Simulation summary

We ran r²SCAN+rVV10 on SiH4 adsorbed on fluorinated wurtzite ZnO(10-10), with 11.9 F per nm² (coverage 0.75 per nm², intact) (remark: the surface is metastable, as it has a lower form) and found that its deformation energy of the surface is 0.11 eV, its deformation energy of the adsorbate is 0.03 eV, its interaction energy of the deformed adsorbate and surface is -0.51 eV, its nonlocal dispersion term of the adsorption energy is -0.19 eV, its zero-point energy change on adsorption is 0.06 eV and its highest harmonic wavenumber of the adsorbate is 2279 cm-1. We ran transition-state theory on r²SCAN+rVV10 on AlCl3 adsorbed on a full inhibitor layer of (dimethylamino)trimethylsilane (bound by SiMe3(NMe2) + H* → SiC3H9* + C2H7N; 0.7 per nm²) on amorphous SiO2 with a methylated surface, used as a model of SiOCH, having 2.8 Si-CH3 and 1.4 OH per square nanometer (1.45 nm² cell, gas at 10 Pa) (remark: not checked against measurements; one patch of a glass that a learned potential made; the slab may have a lower form; with estimated vibrations) and found that its log10 of the equilibrium fractional coverage by the intact molecule, ignoring reactions (250 °C) is -2.7. We ran ωB97M(2)//PBE0-D3(BJ) on the gas-phase reaction PCl2(NCO) → PCl2 + NCO (remark: not checked against measurements) and found that its bond dissociation enthalpy at 298 K is 353.6 kJ/mol. When vacancy-compensated Gd-doped Pca2₁ Hf0.5Zr0.5O2, Gd on 6.25% of cation sites and vacancies on 1.56% of O sites (stress-free, one quasi-random Hf15Zr15Gd2O63 cell, uniform polarization reversal through the tetragonal structure) is calculated with DFT (LDA) (remark: the same calculation in r2SCAN+rVV10 missed its lab check; the tetragonal structure is distorted; real films switch at far lower fields), the intrinsic coercive field from the path's steepest slope (forward) is 9.6 MV/cm and the intrinsic coercive field from the path's steepest slope (backward) is 7.2 MV/cm. When gaseous RuS3⁻ (doublet, anion of: ruthenium trisulfide) is calculated with ωB97M-V//ωB97X-D3(BJ), the electronic energy of the quartet relative to the doublet is 0.19 eV. We ran LAK on r²SCAN geometries on an O atom (bonded to 4 Zn; to 5 Zn without the defect; 1.77 Å from the defect) at an O vacancy holding two H (charge +2; as one H on metal and a hydroxyl; the missing O was bonded to 2 In and 2 Zn; nearest metals Zn at 1.8 Å, Zn at 2.3 Å, In at 2.5 Å, In at 2.6 Å and Zn at 2.8 Å) in amorphous In-Zn oxide (In:Zn = 1:3) (remark: such values missed their lab check; a learned potential made the glass) and found that its quadrupole coupling C_Q of ¹⁷O is -3.15 MHz. We ran harmonic transition-state theory on optB88-vdW//rev-vdW-DF2 on the reaction Al(CH3)3Cl* + RuCl3* → Al(CH3)2Cl* + Ru(CH3)Cl3* on Ru(0001) (remark: the same calculation in rev-vdW-DF2 missed its lab check on barriers; the barrier may be far too high, as the path may not begin at the reactant's lowest pose; the path may not begin at the reactant's pose; only an estimate, as no saddle converged) and found that its log10 of the backward rate constant in s⁻¹ (300 °C, per site at unit coverages) is 3.9. We ran HSE06 on r²SCAN geometries on a Ga atom (bonded to 5 O; 3.39 Å from the defect) at an O vacancy (charge 0; the missing O was bonded to 1 Ga and 2 Zn; nearest metals Ga at 1.4 Å, Zn at 1.8 Å, Zn at 1.9 Å, Ga at 2.9 Å and Ga at 3.0 Å) in amorphous InGaZnO4 (cooled at 3 K/ps) (remark: such values missed their lab check; a learned potential made the glass) and found that its quadrupole coupling C_Q of ⁷¹Ga is -6.0 MHz. When a Si dangling bond (backed by three O) near the interface of SiO2 on the polar faces of 4H-SiC (4.6 Å into the amorphous SiO2 from interface 1, the Si face, (0001), of 4H-SiC against SiO2, total charge 0, reaction: Si-H + H2O → Si-OH + H2) is calculated with r²SCAN + harmonic transition-state theory (remark: one path at one site in one model; only H's modes are counted; no tunnelling; not checked against measurements), the kinetic isotope effect on the forward rate, hydrogen over deuterium (at 125 °C) is 4.3, the kinetic isotope effect on the forward rate, hydrogen over deuterium (at 400 °C) is 2.6, the kinetic isotope effect on the reverse rate, hydrogen over deuterium (at 125 °C) is 1.5 and the kinetic isotope effect on the reverse rate, hydrogen over deuterium (at 400 °C) is 1.8. When the reaction NH3(g) + CH3* → NH2* + CH4(g) (exchange with a surface group; the molecule's H atom bonds to the surface group's C atom, and the rest of the molecule stays on the surface) at a surface Ga atom on otherwise H-covered Al0.25Ga0.75N(0001) (H on three top atoms in four, a neighbouring Ga bears H, 1.04 nm² cell) is calculated with transition-state theory on r²SCAN+rVV10 (remark: not checked against measurements; one random arrangement of the alloy), the log10 of the rate of crossing the barrier in s⁻¹ (from the gas at 1 Torr, per free site, 700 °C) is 4.6, the log10 of the rate of crossing the barrier in s⁻¹ (from the gas at 1 Torr, per free site, 900 °C) is 4.2, the log10 of the rate of crossing the barrier in s⁻¹ (from the gas at 1 Torr, per free site, 1100 °C) is 3.9, the log10 of the rate constant of crossing the barrier in s⁻¹ (from the adsorbed state, 700 °C) is 5.7, the log10 of the rate constant of crossing the barrier in s⁻¹ (from the adsorbed state, 900 °C) is 6.9 and the log10 of the rate constant of crossing the barrier in s⁻¹ (from the adsorbed state, 1100 °C) is 7.8. When interstitial H in 4H-SiC [P63mc] (4H polytype, charge 0, spin 1/2, about C3v symmetry, nucleus: Si with 4 C at 1.89 to 1.91 Å and 1 H at 1.94 Å, 1.94 Å from the atom with the most spin, mean of 3 alike) is calculated with DFT-HSE06 (remark: this charge is never the stable one; the isotropic part lacks core polarization), the principal ²⁹Si hyperfine value (smallest in size) is -30.3 MHz, the principal ²⁹Si hyperfine value (middle in size) is -32.2 MHz and the principal ²⁹Si hyperfine value (largest in size) is -32.4 MHz. We ran rev-vdW-DF2 with HSE06 band edges on the point defect C_{Cd} in wurtzite CdSe [No. 186] (with the pure elements as reservoirs) (remark: not checked against measurements) and found that its formation energy with Fermi level in mid gap is 5.37 eV and its most stable charge with Fermi level in mid gap is 2 e. We ran DD-PBE0 on H_i defect in amorphous Ga-Zn oxide, cation ratio Ga:Zn = 5:1 (174-atom sample no. 3) (remark: a learned potential made the glass; not checked against measurements) and found that its transition level below conduction band (+1/-1, between each charge's most stable site, counting only the hydride at -1) is 0.33 eV and its transition level below conduction band (+1/-1, between each charge's most stable site) is 0.33 eV. We ran r²SCAN-D4/SMD//B3LYP-D4 with no outer waters and a literature proton hydration energy on the aqueous half-reaction [Cu(NO3)2(H2O)4] + e⁻ ⇌ [Cu(NO3)2(H2O)2]⁻ + 2 H2O (ligand, in any protonation state: nitrate) (remark: the same calculation in ωB97M-V/SMD missed its lab check; the method's mean absolute error on like measurements is 0.26 V) and found that its standard reduction potential vs SHE is 0.19 V. When vacancy-compensated Al-doped ZrO2 in the antipolar Pbca structure, 6.25% Al on cation sites, 1.56% V_O on O sites (stress-free, one quasi-random Zr30Al2O63 cell) is calculated with DFT-PBEsol (remark: not checked against measurements), the shortest edge of the pseudocubic cell is 5.008 Å, the middle edge of the pseudocubic cell is 5.065 Å and the longest edge of the pseudocubic cell is 5.219 Å. We ran transition-state theory on PBEsol with r²SCAN+rVV10's prefactor on a Co monomer on Ta(110) (remark: the same calculation in r2SCAN+rVV10 missed its lab check on barriers; functionals disagree on its spin) and found that its rate per path of hopping in the easiest direction (25 °C) is 590 s⁻¹, its rate per path of hopping in the easiest direction (100 °C) is 51000 s⁻¹, its rate per path of hopping in the easiest direction (250 °C) is 8e+06 s⁻¹ and its rate per path of hopping in the easiest direction (400 °C) is 1.3e+08 s⁻¹. When the gas-phase ion-pair formation e⁻ + SiMeBr3 → SiMeBr2⁺ + Br⁻ + e⁻ is calculated with PBE0-D3(BJ)//ωB97X-D3(BJ) (remark: not checked against measurements), the thermochemical threshold energy at 0 K is 7.82 eV. When a Cl atom (bonded to S; one of 2 alike) of intact adsorbed SOCl2 on Si-terminated bare CoSi2(111) surface (outermost trilayer Si-Co-Si) (coverage 0.91 per nm²) is calculated with PBEsol ΔSCF on r²SCAN+rVV10 geometries (remark: not checked against measurements; at best metastable, as a reacted form is lower), the core-level Cl 2p3/2 binding-energy shift (relative to Cl bonded to S in gaseous SOCl2, after adding the adsorbate-free surface's work function) is -3.31 eV. When vacancy-compensated Mg-doped Pca2₁ ZrO2, Mg on 9.38% of cation sites and vacancies on 4.69% of O sites (stress-free, one quasi-random Zr29Mg3O61 cell, lowest unconstrained path found for polarization reversal in 32 formula units) is calculated with HSE06 on r²SCAN+rVV10 geometries (remark: not checked against measurements; a more distorted form of the stress-free polar phase is lower; its saddle is one of uniform reversal), the switching barrier is 14.2 meV per formula unit. When the reaction Al(CH3)ClF* → AlClF* + CH3* on Al-terminated γ-TiAl(110) is calculated with optB88-vdW//rev-vdW-DF2 (remark: this method puts whole depositions too far uphill), the reaction energy (each species adsorbed separately) is 0.41 eV. When the gas-phase reaction TeH(NiPr2) → TeH + NiPr2 is calculated with a collision-limit estimate on r²SCAN-D4//PBE0-D3(BJ) (remark: not checked against measurements; spin-orbit coupling is treated only roughly), the log10 of an upper bound on the high-pressure rate constant in s⁻¹ (200 °C) is 3.3, the log10 of an upper bound on the high-pressure rate constant in s⁻¹ (300 °C) is 5.9 and the log10 of an upper bound on the high-pressure rate constant in s⁻¹ (400 °C) is 7.7. When the formation of the WCl3⁺/NH2⁻ ion pair in electron collisions with free WCl3(NH2) molecules is calculated with B2GP-PLYP-D3(BJ)//ωB97X-D3(BJ) (remark: not checked against measurements; a ground state's spin is unsure), the thermochemical threshold energy at 0 K is 11.16 eV. We ran rev-vdW-DF2 on Ti(cyclo[CCHCHCHCHCH]) adsorbed on Al-terminated Al3Ti(110) (remark: this method missed its lab check) and found that its formation energy (against Ti(s), CH4(g) and H2(g)) is 5.69 eV. We ran HSE06 on r²SCAN+rVV10 geometries on an α-In2Se3-type monolayer of Ga2S3 (at -4% biaxial strain, uniform polarization reversal at fixed lattice) (remark: not checked against measurements; not at this method's own saddle) and found that its switching barrier is 123.04 meV per 5-atom cell. We ran HSE06 on r²SCAN geometries on an O atom (bonded to 3 In and 1 Ga; 2.91 Å from the defect) at an O vacancy (charge +2; the missing O was bonded to 2 In, 1 Ga and 1 Zn; nearest metals Zn at 1.8 Å, Ga at 2.5 Å, In at 2.6 Å, In at 2.7 Å and Zn at 3.5 Å) in amorphous In-Ga-Zn-O (In:Ga:Zn = 4:2:3) (remark: such values missed their lab check; a learned potential made the glass; the structure isn't a minimum in HSE06) and found that its quadrupole coupling C_Q of ¹⁷O is 2.58 MHz. When gaseous Ba(dmap)2 (dmap: 1-dimethylamino-2-propoxo) is calculated with PBE0-D3(BJ), the Ba-O distance (centre to ligand) is 2.340 Å, the Ba-N distance (centre to ligand) is 2.874 Å, the intrinsic atomic orbital charge on the central Ba is 1.88 e and the Bader charge on the central Ba is 1.55 e. We ran LAK + Boltzmann transport on L12 Al3Li(111) with one adsorbed C atom per cell (111 Å² surface cell) (remark: the same calculation in r2SCAN missed its lab check on pure metals) and found that its diffuseness 1 - p of electron scattering (share of drift momentum lost, 0 if specular) is 0.781, its added resistivity times thickness per surface of a thick film is 11.51 μΩ cm nm, its diffuse-scattering cross-section per defect is 10.7 Å² and its rise in resistivity times thickness over the clean surface's, scaled to one defect per nm² is 1.58 μΩ cm nm. We ran r²SCAN+rVV10//rev-vdW-DF2 on MoI2 adsorbed on the Si-terminated Mo3Si(110) surface (remark: the same calculation in rev-vdW-DF2 missed its lab check) and found that its formation energy (against Mo(s), HI(g) and H2(g)) is -2.98 eV. We ran ωB97M-V//ωB97X-D3(BJ) on gaseous ZnCl(PMe3) (name: chloro(trimethylphosphine)zinc) (remark: not checked against measurements) and found that its adiabatic ionization energy is 5.28 eV. When the gas-phase reaction YH3 → YH2 + H is calculated with a collision-limit estimate on ωB97M(2)//PBE0-D3(BJ) (remark: not checked against measurements), the log10 of an upper bound on the high-pressure rate constant in s⁻¹ (200 °C) is -16.4, the log10 of an upper bound on the high-pressure rate constant in s⁻¹ (300 °C) is -10.7 and the log10 of an upper bound on the high-pressure rate constant in s⁻¹ (400 °C) is -6.8. When the gas-phase dissociation Sn(OtBu)2 → Sn(OtBu) + OtBu is calculated with PBE0-D3(BJ)//ωB97X-D3(BJ) (remark: not checked against measurements), the bond dissociation energy at 0 K is 3.41 eV. We ran HSE06-D3(BJ)//r²SCAN+rVV10 on the reaction SiH2* → SiH* + H* (decomposition of an adsorbed fragment; the group's H moves to a surface Si atom that is bonded to its site) bridging neighbouring atoms of two dimers in one row (Si and Si) on otherwise clean Si(001)-2×1, strained by −1.5% in its plane (2.29 nm² cell) (remark: r2SCAN+rVV10 missed its lab check on barriers; a spin crossing wasn't calculated; a state with two lone dangling bonds may have a lower, spin-polarized form; its electronic state is in doubt) and found that its reverse barrier is 0.95 eV.